Simulation summary

[transition-state theory on optB88-vdW//r²SCAN+rVV10 (no better than guessing on published processes)] bare Ru(0001) surface relative to amorphous TiO2 with 4.1 OH nm⁻², initial uptake of dicarbonyl(cyclopentadienyl)(ethyl)ruthenium with no inhibitor, precursor supplied at 10 Pa (remark: r2SCAN+rVV10 missed its lab check on sticking probabilities; first steps on ideal surfaces, not a film's selectivity; one patch of a glass that a learned potential made; this approach missed its lab check on selectivity; uptake on Ru(0001) may be too high): log10 of the uptake rate on Ru(0001) over that on TiO2 (150 °C) = 4.3, log10 of the uptake rate on Ru(0001) over that on TiO2 (250 °C) = 4.6, log10 of the uptake rate on Ru(0001) over that on TiO2 (350 °C) = 4.7